[r2SCAN+rVV10] GaNbO6Sr2 in #139: formation energy = -3.0 eV/atom